Simulation summary

When Mg5ZnSSe2Te3 in Pm is calculated with r2SCAN meta-GGA, the directionally averaged hole effective mass (harmonic mean) is 0.706 m0, the largest normal-mode wavenumber at the simulation cell's Brillouin-zone center is 319.7 cm-1 and the mixing enthalpy with respect to Pm Zn6SSe2Te3 and Pm Mg6SSe2Te3 is 19.56 meV per atom.
When Ta2Pb in I4/mmm (-3.6% biaxial strain in the (110) plane, other dimensions held) is calculated with HSE06 hybrid DFT (remark: without LO-TO splitting), the highest Γ-point phonon frequency is 195 cm-1.
When Ba3SrGe2Se8 in Pm is calculated with WC, the formation energy per atom is -1.44 eV per atom.
When Cs2O8IBr in I-4m2 is calculated with r2SCAN+D3(BJ)-ATM (remark: without LO-TO splitting), the highest Γ-point phonon frequency is 893 cm-1.
When BrCl (bromine chloride) in Cmcm is calculated with PET-OMAD-S+D3(BJ) (machine-learned potential), the V/N is 26.7 Å³/atom.
When Eu2Rh4AsP3 in Amm2 is calculated with HSE06 hybrid DFT (remark: doubtful: the cell isn't fully relaxed), the V/N is 16.5 Å³/atom.
We ran r2SCAN meta-GGA on NiGe in P213 and found that its shear modulus (VRH average) is 41.08 GPa, its aggregate Young's modulus Y (VRH) is 113.0 GPa, its C11 is 190.8 GPa, its C12 is 130.3 GPa, its C44 is 50.40 GPa and its Voigt-Reuss-Hill Poisson ratio ν_VRH is 0.375.
We ran r2SCAN meta-GGA on Nb2CrMn in Fm-3m (-2% uniaxial strain along [001]) and found that its average DOS within approximately ±0.2 eV of the Fermi level is 0.816 states/eV per atom, its ⟨v_F⟩ is 4.027 10⁵ m/s, its E_strained − E_unstrained is 6.375 meV per atom and its longitudinal stress in uniaxial tension (+) or compression (−) is -7.335 GPa.
We ran HSE06 hybrid DFT on AgSc2In in Pmmm and found that its V/N is 21.4 Å³/atom.
We ran HSE06 hybrid DFT on CaScCu2Pb2 in P-3m1 (+1.5% biaxial strain in the (0001) plane, other dimensions held) and found that its lowest ω_opt(Γ) (< 0 if imaginary) is 54.59 cm-1.
We ran PET-OMat-S (machine-learned potential) on Ga2Al5P4Bi3 in R3m and found that its B_0 is 53 GPa.
We ran HSE06 hybrid DFT on Sc2GaCu3O6 in C2/m (remark: doubtful: it includes the strain energy of another functional's geometry) and found that its mixing enthalpy with respect to R-3m ScCuO2 and R-3m GaCuO2 is 26.18 meV per atom.
We ran BLYP on Y2ZrCu3 in P-3m1 (remark: doubtful: it includes the strain energy of another functional's geometry) and found that its formation energy per atom is -0.17 eV per atom.
We ran r2SCAN meta-GGA on IrPdGe in P-62m and found that its V/N is 15.1 Å³/atom.
We ran rVV10 on WO2Cl2 (tungsten dioxydichloride) in Pmc21 (-2% biaxial strain in the (100) plane) and found that its lowest ω_opt(Γ) (< 0 if imaginary) is 32.62 cm-1.
When Ba3ZnO in Pm-3m is calculated with HSE06 hybrid DFT (remark: doubtful: it includes the strain energy of another functional's geometry), the formation energy per atom is -1.02 eV per atom.
When Zn5S2Se3 in Imm2 is calculated with r2SCAN meta-GGA, the longest S–X distance (X = first-shell neighbor) is 2.357 angstrom.
When NbTiGe in I4/mmm (on the lattice of HfTiGe) is calculated with HSE12s, the average DOS within approximately ±0.2 eV of the Fermi level is 0.497 states/eV per atom.
We ran DFT (PBEsol) on Rb2PdH6 in Fm-3m (+0.8% uniaxial strain along [110]) and found that its E_strained − E_unstrained is 0.063 meV per atom and its longitudinal stress in uniaxial tension (+) or compression (−) is 0.150 GPa.
We ran DFT (PBEsol) on HgZnPb2Bi4 in I-4 and found that its V/N is 37.3 Å³/atom.
We ran DFT (PBEsol) on BaScSb in P4/nmm and found that its V/N is 31.8 Å³/atom.
When BeZnS2 in P-4m2 is calculated with DFT (PBEsol), the lowest ω_opt(Γ) (< 0 if imaginary) is 144.2 cm-1, the one-third of the trace of the high-frequency dielectric tensor is 5.750, the long-wavelength index of refraction (isotropic average) is 2.398 and the Δn (n_e − n_o) is 0.026.
We ran r2SCAN meta-GGA on Hf2Ta3N4 in P-3m1 and found that its V/N is 12.0 Å³/atom.
We ran PET-MAD-S 1.6 (machine-learned potential) on Mg4CdZnS6 in P2/m and found that its shear modulus (VRH average) is 44.33 GPa, its aggregate Young's modulus Y (VRH) is 112.9 GPa, its Voigt-Reuss-Hill Poisson ratio ν_VRH is 0.273, its longitudinal wave speed c_L in a polycrystal is 6.268 km s⁻¹, its speed of sound (shear waves, polycrystal) is 3.502 km s⁻¹ and its Debye characteristic temperature from elastic data is 443.8 K.